DFT results

With MACE-MPA-0 (machine-learned potential), we obtain for CaMg4Nd in F-43m (remark: not the ground state) an incompressibility of 32 GPa. With PBEsol, we obtain for tetragonal PdO an incompressibility of 184 GPa.